Computed values

HISS predicts that a tantalum dopant on a molybdenum site in MoO6TeZn (P2_12_12, orthorhombic) (substitution level 1/4) has a calculated widest gap near the Fermi level of 2.640 eV, a calculated gap between filled and empty levels of 1.302 eV, a net spin moment of the cell of 1 μB and a largest spin moment on one atom of 0.207 μB. DFT-PBEsol predicts that a neutral missing cadmium atom in CdMgTe6Zn4 (P3m1, trigonal) (48-atom simulation cell) has a calculated widest gap near the Fermi level of 1.036 eV and a calculated gap between filled and empty levels of 0.000 eV.